Calculations on the reaction O-H* + SiH(NMe2)3 → O-SiH(NMe2)2* + HNMe2 (first ligand exchange) on hydroxylated α-Al2O3(0001), with 5.1 terminal OH and 5.1 bridging OH per nm² (1.37 nm² cell) with RPBE//r2SCAN+rVV10 (remark: r2SCAN+rVV10 missed its lab check on barriers; a lower path may exist) yield an activation barrier (from the adsorbed state) of 1.12 eV, a transition-state energy (relative to the separated reactants) of 1.67 eV, a reverse barrier (from the adsorbed products) of 1.85 eV and an overall barrier (largest rise from any state to a later one, desorption included) of 1.67 eV.
With RPBE//r2SCAN+rVV10, we obtain for the reaction Ga(C2H5)3(g) → Ga(C2H5)2* + C2H5* (dissociative adsorption) at the two atoms of one dimer (bare Ge and bare Ge) on otherwise H-covered Ge(001)-2×1 (2.56 nm² cell) (remark: r2SCAN+rVV10 missed its lab check on barriers) an activation barrier (from the adsorbed state) of 0.52 eV, a transition-state energy (relative to the separated reactants) of 0.89 eV, a reverse barrier of 1.90 eV and an overall barrier (largest rise from any state to a later one) of 0.89 eV.
With ωB97M-V//r2SCAN+rVV10, we obtain for the reaction N-H* + Cu(acac)2 → N-Cu(acac)* + Hacac (first ligand exchange) on β-Si3N4(0001) with 6.0 surface NH2 and 6.0 surface NH species per square nanometre (1.50 nm² cell) (remark: r2SCAN+rVV10 missed its lab check on barriers; a higher saddle may lie on the way; the saddle covers only a later part of the step) an activation barrier (from the adsorbed state) of 0.93 eV, a transition-state energy (relative to the separated reactants) of -0.26 eV and an overall barrier (largest rise from any state to a later one, desorption included) of 1.72 eV.
Calculations on the reaction Ga-O + NH3 → Ga-NH2 + H-O of one molecule with one Ga-O bond in a-InGaZnO4 (at one 1.84 Å bond picked as typical, with the attacked Ga bonded to 4 O, and the leaving O to 2 Ga and 1 Zn at angles of 115° and 122° to the bond) with r2SCAN on r2SCAN+rVV10 geometries (remark: barely checked against measurements; a learned potential made the glass; other bonds change too; probably about 0.2 eV too low, to judge by coupled cluster on molecules; the search is unsure in glasses with a metal; includes the molecule's move from another atom, where it may react more easily; the attacked bond doesn't fully break) yield an activation barrier (from the molecule's lowest state beside the bond) of 0.95 eV.
Calculations on the etch step (*O)3SiCl + HF(g) + NH3(g) → (*O)2SiClF + *OH + NH3(g) (HF breaking the Si-O back bond, with NH3 as the proton's relay) on (101) face of low cristobalite (SiO2) bearing 4.9 Cl atoms per nm² (1.63 nm² cell) with HSE06-D3(BJ)//r2SCAN+rVV10 with a CCSD(T) cluster correction (remark: r2SCAN+rVV10 missed its lab check on barriers) yield an activation barrier (from the adsorbed state) of 0.82 eV, a transition-state energy (relative to the separated reactants) of 0.01 eV and a reverse barrier (from the adsorbed products) of 0.32 eV.
With RPBE//r2SCAN+rVV10, we obtain for the etch step (*Si)2(*SiI)SiI + Cl2(g) → (*Si)2SiICl + *SiICl (Cl2 breaking the Si-Si dimer bond) on Si(100)-(2×1), with one I on each dimer atom (1.18 nm² cell) (remark: r2SCAN+rVV10 missed its lab check on barriers; a lower path may exist; includes the strain of a crowded layer; the saddle may be that of another motion) an activation barrier (from the adsorbed state) of 2.28 eV, a transition-state energy (relative to the separated reactants) of 2.34 eV, a reverse barrier (from an intermediate) of 1.15 eV and an overall barrier (largest rise from any state to a later one) of 2.34 eV.
With rev-vdW-DF2//r2SCAN+rVV10, we obtain for the reaction O-H* + GaMe3 → O-GaMe2* + CH4 (first ligand exchange) on hydroxylated bixbyite In2O3(111) with 3.4 bridging OH/nm² (1.78 nm² cell) (remark: r2SCAN+rVV10 missed its lab check on barriers; a higher saddle may lie on the way) an activation barrier (from the adsorbed state) of 0.75 eV, a transition-state energy (relative to the separated reactants) of -0.39 eV, a reverse barrier (from an intermediate) of 1.45 eV and an overall barrier (largest rise from any state to a later one, desorption included) of 0.75 eV.
Calculations on the reaction AlCl3(g) + NH2* → NH(AlCl2)* + HCl(g) (exchange with a surface group; the two bonds swap partners) at a surface In atom on H-terminated InN(0001) apart from the reaction site (H on three top atoms in four, a neighbouring In bears H, 1.30 nm² cell) with r2SCAN+rVV10 (remark: not checked against measurements; a higher saddle may lie on the way; other bonds change too; the saddle covers only a later part of the step; the saddle may be that of another motion; the surface rearranged as it relaxed) yield an activation barrier (from an intermediate) of 2.74 eV, a transition-state energy (relative to the separated reactants) of -0.45 eV and an overall barrier (largest rise from any state to a later one, desorption included) of 2.95 eV.
Calculations on the reaction OH* + MeOH → OMe* + H2O (surface group's replacement) on wurtzite-phase ZnO(0001) ALD starting surface with 5.6 bridging hydroxyls (OH) per nm² (1.08 nm² cell) with ωB97M-V//r2SCAN+rVV10 (remark: not checked against measurements; a barrierless path may exist; the polar slab has an unscreened field; the product isn't quite the equation's; the saddle may be that of another motion) yield an activation barrier (from the adsorbed state) of 0.05 eV, a transition-state energy (relative to the separated reactants) of -0.89 eV, a reverse barrier (from the adsorbed products) of 0.23 eV and an overall barrier (largest rise from any state to a later one, desorption included) of 1.27 eV.
With HSE06-D3(BJ)//r2SCAN+rVV10, we obtain for the reaction Bi(CH3)3(g) → Bi(CH3)2* + CH3* (dissociative adsorption; Bi(CH3)2 goes to the P atom and CH3 to the In atom) at two bonded surface atoms (bare In and bare P) on bare InP(110) (1.47 nm² cell) (remark: r2SCAN+rVV10 missed its lab check on barriers) an activation barrier (from the adsorbed state) of 1.39 eV, a transition-state energy (relative to the separated reactants) of 0.23 eV and a reverse barrier of 2.00 eV.
With HSE06-D3(BJ)//r2SCAN+rVV10, we obtain for the reaction H2S(g) → SH* + H* (dissociative adsorption; SH goes to the Ga atom and H to the P atom) at the two atoms of one dimer (bare Ga and bare P) on clean GaP(001)-2×4 reconstruction with mixed dimers (2.36 nm² cell) (remark: r2SCAN+rVV10 missed its lab check on barriers) an activation barrier (from the adsorbed state) of 0.33 eV, a transition-state energy (relative to the separated reactants) of -0.29 eV and a reverse barrier of 1.06 eV.
Calculations on the reaction Sn(NMe2)4 → Sn(NMe2)3* + NMe2* (dissociative adsorption) on unpassivated monoclinic HfO2(-111) surface (1.31 nm² cell) with ωB97M-V//r2SCAN+rVV10 (remark: r2SCAN+rVV10 missed its lab check on barriers; a higher saddle may lie on the way; a lower path may exist; crowded by its periodic images; the saddle covers only a later part of the step) yield an activation barrier (from the adsorbed state) of 0.63 eV, a transition-state energy (relative to the separated reactants) of -2.98 eV and an overall barrier (largest rise from any state to a later one) of 0.63 eV.
With r2SCAN+rVV10, we obtain for the reaction GaMe3 → GaMe2* + Me* (dissociative adsorption) on adsorbate-free Al(111) (1.10 nm² cell) (remark: this method missed its lab check on barriers) an activation barrier (from the adsorbed state) of 0.07 eV, a transition-state energy (relative to the separated reactants) of -0.51 eV, a reverse barrier of 0.13 eV and an overall barrier (largest rise from any state to a later one) of 0.07 eV.
Calculations on the reaction AsH3(g) + CH3* → AsH2* + CH4(g) (exchange with a surface group; the molecule's H atom bonds to the surface group's C atom, and the rest of the molecule stays on the surface) at a surface In atom at the trench's edge on otherwise clean InAs(001)-β2(2×4) (a neighbouring As bears H, 2.96 nm² cell) with r2SCAN+rVV10 (remark: not checked against measurements) yield an activation barrier (from the adsorbed state) of 1.02 eV, a transition-state energy (relative to the separated reactants) of 0.42 eV, a reverse barrier (from the adsorbed products) of 1.39 eV and an overall barrier (largest rise from any state to a later one, desorption included) of 1.02 eV.
Calculations on the reaction O-H* + Ti(OEt)4 → O-Ti(OEt)3* + EtOH (first ligand exchange) on OH-terminated anatase TiO2(001) with 4.7 terminal OH groups per nm² (1.28 nm² cell) with r2SCAN+rVV10 (remark: this method missed its lab check on barriers; no saddle was found; the barrier from the intact adsorbed state is unknown; the path is probably at a poor site) yield an activation barrier (from the start of the path) of 0.00 eV.
Calculations on the reaction Mg-O + NH3 → Mg-NH2 + H-O of one molecule with one Mg-O bond in a-CaMgSi2O6 (at one 1.99 Å bond picked as typical, with the attacked Mg bonded to 5 O, and the leaving O to 1 Si, 1 Mg and 1 Ca at angles of 101° and 114° to the bond) with PBE0-D3(BJ) on r2SCAN+rVV10 geometries (remark: barely checked against measurements; a learned potential made the glass; other bonds change too; probably about 0.2 eV too low, to judge by coupled cluster on molecules; the search is unsure in glasses with a metal; includes the molecule's move from another atom, where it may react more easily; the product is barely a minimum) yield an activation barrier (from the molecule's lowest state beside the bond) of 1.91 eV.
Calculations on the reaction C3H8(g) → CH(CH3)2* + H* (dissociative adsorption; CH(CH3)2 goes to the Ga atom and H to the N atom) at two top atoms that face each other across a trough (bare Ga and bare N) on clean GaN (10-10) (1.32 nm² cell) with RPBE//r2SCAN+rVV10 (remark: r2SCAN+rVV10 missed its lab check on barriers) yield an activation barrier (from the adsorbed state) of 1.03 eV, a transition-state energy (relative to the separated reactants) of 1.23 eV, a reverse barrier of 1.41 eV and an overall barrier (largest rise from any state to a later one) of 1.23 eV.
Calculations on the reaction Si-O + HCl → Si-Cl + H-O of one molecule with one Si-O bond in amorphous Hf2Si2O5N2 (at one 1.61 Å bond picked for a low transition state, with the attacked Si bonded to 3 O and 1 N, and the leaving O to 2 Si at an angle of 176° to the bond) with PBE0-D3(BJ) on r2SCAN+rVV10 geometries (remark: barely checked against measurements; a learned potential made the glass; probably about 0.2 eV too low, to judge by coupled cluster on molecules; the search is unsure in glasses with a metal; includes the molecule's move from another atom, where it may react more easily; the attacked bond doesn't fully break; a higher saddle may lie on the way) yield an activation barrier (from the molecule's lowest state beside the bond) of 0.78 eV.